DFT results

α-cristobalite SiO2(101) with a single-silanol density of 4.9 nm⁻², reaction O-H* + SiH3(NSi2H6) → O-SiH2(NSi2H6)* + H2 (first ligand exchange), simulation cell of area 1.63 nm²
functional: r²SCAN+rVV10
remark: this method missed its lab check on barriers; includes a rearrangement after desorption
overall barrier (largest rise from any state to a later one, desorption included): 1.46 eV